low-density amorphous InGaZnO$_4$ (5.24 g/cm³), Ga atom (bonded to 4 O; 3.97 Å from the defect) at an O vacancy (charge 0; the missing O was bonded to 2 In and 2 Zn; nearest metals In at 1.7 Å, Zn at 1.9 Å, In at 2.1 Å, Zn at 2.1 Å and Ga at 3.4 Å) | LAK on r2SCAN geometries (remark: such values missed their lab check; a learned potential made the glass) | quadrupole coupling C_Q of ⁷¹Ga: 15.9 MHz
amorphous Ga2O3, Ga atom (bonded to 4 O; 3.98 Å from the defect) at interstitial H (charge -1; as H on metal; nearest metals Ga at 1.6 Å, Ga at 2.1 Å, Ga at 2.8 Å, Ga at 2.8 Å and Ga at 3.5 Å) | LAK on r2SCAN geometries (remark: such values missed their lab check; a learned potential made the glass; usually not the lowest form at this charge) | quadrupole coupling C_Q of ⁷¹Ga: 11.5 MHz
a-InGaO (In:Ga = 1:2), Ga atom (neighbours O at 1.89, 1.91, 2.04, 2.05 and 2.09 Å; nearest metal Ga at 3.02 Å; 3.66 Å from the defect) at interstitial H (charge +1; as a hydroxyl; nearest metals Ga at 2.4 Å, In at 2.5 Å, Ga at 2.6 Å, In at 2.7 Å and Ga at 2.8 Å) | LAK on r2SCAN geometries (remark: such values missed their lab check; a learned potential made the glass) | quadrupole coupling C_Q of ⁷¹Ga: 26.5 MHz | field-gradient asymmetry η: 0.24
a-InGaO (In:Ga = 1:5), Ga atom (bonded to 4 O at 1.84 to 1.90 Å), defect-free, quenched sample 1 | r2SCAN with semicore states (remark: such values missed their lab check; a learned potential made the glass) | quadrupole coupling C_Q of ⁷¹Ga: 22.5 MHz
a-GaZnO (Ga:Zn = 1:1), Ga atom (bonded to 5 O; 3.25 Å from the defect) at interstitial H (charge -1; as H on metal; nearest metals Zn at 1.7 Å, Zn at 1.8 Å, Ga at 2.5 Å, Zn at 3.1 Å and Ga at 3.3 Å) | LAK on r2SCAN geometries (remark: such values missed their lab check; a learned potential made the glass; usually not the lowest form at this charge) | quadrupole coupling C_Q of ⁷¹Ga: -13.2 MHz
a-InGaZnO (In:Ga:Zn = 4:2:3), Ga atom (bonded to 4 O; 3.84 Å from the defect) at an O vacancy holding two H (charge +2; as one H on metal and a hydroxyl; the missing O was bonded to 2 In and 2 Ga; nearest metals Ga at 1.8 Å, Ga at 2.2 Å, In at 2.4 Å, In at 2.5 Å and Zn at 3.5 Å) | r2SCAN meta-GGA (remark: such values missed their lab check; a learned potential made the glass) | quadrupole coupling C_Q of ⁷¹Ga: -10.2 MHz | field-gradient asymmetry η: 0.19